monoclinic CoRu5Sn6 (space group C2/m, #12), biaxially strained by +2.4% in the (001) plane, cell otherwise fixed | r²SCAN | magnetization M: 0.40 μB per atom
orthorhombic Pd3Au3In2 (space group Pmmm, #47), -1.5% strain applied along the [001] axis | MACE-MPA-0 (machine-learned potential) | strain energy per atom: 0.737 meV/atom | stress along the uniaxial loading direction (positive for tension): -0.870 GPa
monoclinic Pb2Cu2Cr2TeS5 (space group Pm, #6) | GGA-PBEsol | formation energy: -0.40 eV atom⁻¹
trigonal Gd2CN2O2 (space group P-3m1, #164), ε_biax = -0.75% in the (0001) plane | r²SCAN | magnetization M: 2.00 μB per atom
monoclinic HfTaSi4C6 (space group Cm, #8) | LDA (VWN) | DOS near EF (about ±0.4 eV): 0.278 states/eV per atom
monoclinic ZnHgV2O7 (space group C2, #5), 33% unlike-species pairs, C2 ordering | GGA-PBEsol | formation energy: -1.84 eV atom⁻¹
C4H5BrIN3 (space group P-1) | rVV10 | bulk elastic modulus: 15 GPa
MgSnP2O8 (space group C2/m), -0.5% biaxial strain in the (010) plane | GGA-PBEsol | calculated Eg^dir: 2.984 eV
tetragonal Ti6CoPt (space group I4/mmm, #139), ε_biax = -1% in the (001) plane | r2SCAN+SOC (remark: doubtful: the average over energy may be far from the value at the Fermi level itself, and can even change the other way) | DOS near EF (about ±0.2 eV): 1.145 states/eV per atom
hexagonal Mn5Ru (space group P-62m, #189) | PET-OMat-S (machine-learned potential) (remark: without LO-TO splitting) | ω_max(Γ): 272 cm⁻¹
cubic Na2CoF6 (space group Fm-3m, #225) | r²SCAN | maximum spin magnetic moment on a single atom: 3.458 Bohr magnetons
tetragonal Lu2WMo (space group P4mm, #99), ε_biax = -2% in the (100) plane | GGA-PBEsol | DOS near EF (about ±0.2 eV): 0.816 states/eV per atom | mean carrier speed at the Fermi energy: 3.476 10⁵ m/s | strain energy per atom: 11.52 meV/atom | average in-plane stress (tensile positive): -4.366 GPa
tetragonal MgTiO3 (space group P4mm, #99) | r²SCAN | formation energy: -3.03 eV atom⁻¹; vs observed: MgTiO3 (geikielite, rhombohedral, R-3): formation enthalpy = -1573 kJ/mol, or -3.2601 eV/atom (298 K)
NiCo2S4 (space group Fd-3m), -3% biaxial strain in the (001) plane | GGA-PBEsol | DOS near EF (about ±0.4 eV): 0.498 states/eV per atom | strain energy per atom: 21.13 meV/atom | average in-plane stress (tensile positive): -8.194 GPa
orthorhombic Zr4In2AlGa (space group Cmmm, #65), biaxially strained by +2% in the (001) plane, cell otherwise fixed | HSE06 | calculated Eg: 0.00 eV
Ca2ZnO3 (space group Immm) | GGA-PBEsol | volume per atom: 12.2 Å³/atom
rhombohedral MoPt3 (space group R-3m, #166) | HSE06 | bulk elastic modulus: 279 GPa
rhombohedral V4TiC5 (space group R-3m, #166), ε_biax = -2% in the (0001) plane | r2SCAN+D3(BJ) | DOS near EF (about ±0.2 eV): 0.401 states/eV per atom | strain energy per atom: 15.90 meV/atom | average in-plane stress (tensile positive): -14.60 GPa
monoclinic Al2B4As3PSb2 (space group Cm, #8), +3% strain applied along the [010] axis | TPSS | calculated Eg: 0.35 eV
monoclinic MnTeO3 (space group P21/c, #14) | r²SCAN (remark: not the ground state) | ⟨d⟩ from the Mn site to its 7 NNs: 2.456 Å
orthorhombic C4H16Cl6N2Pt (space group Immm, #71), -0.8% strain applied along the [100] axis | r2SCAN+rVV10 | strain energy per atom: 0.055 meV/atom | stress along the uniaxial loading direction (positive for tension): -0.170 GPa
monoclinic Ba2Sc2O5 (space group P21/c, #14) | SevenNet-l3i5 (machine-learned potential) | lowest Γ-point phonon frequency excluding acoustic modes (imaginary reported as negative): 18.37 cm⁻¹
orthorhombic Ba2VO3H (space group Immm, #71) | GGA-PBEsol (remark: doubtful: it relaxed to a cell whose proportions differ from the given one's by over 8%) | S-wave velocity of the polycrystalline material: 2.926 km/s | θD^el: 399.1 K
tetragonal HfV2WO10 (space group P4, #75), pressure: 5 GPa | HSE06 | onset energy of strong light absorption (abs. coeff. 10/μm): 4.607 eV | optical reflectance for 589 nm light: 14.63 % | refractive index at 589 nm: 2.239 | k (589 nm): 0.000 | refractive index at 193 nm: 2.067 | k (193 nm): 1.352